Calculated properties

| Formula | Space group | Case | Theory | Remark | Result |
|---|---|---|---|---|---|
| LiTiSi2O6 pyroxene | - | - | PBEsol | - | largest spin moment on one atom 0.686 μB |
| tetragonal CdZnS2 | P-4m2, tetragonal | neutral interstitial O, 32-atom cell, μi = μi(pure element) | MS-B86bl | doubtful: it includes the strain energy of another functional's geometry | defect formation energy 0.45 eV |
| monoclinic Ni2GaS3 (010) | Cc, monoclinic | 10.8 Å thick | r2SCAN+rVV10 | - | density of states within about 0.2 eV of the Fermi level 0.698 states/eV per atom |
| Ta3Mo | I4/mmm | (100) surface, 11.5 Å film | r2SCAN | - | mean distance to the nearest neighbour 2.754 Å; distance between the film's outermost nuclei 9.263 Å; shortest distance between two atoms 2.694 Å |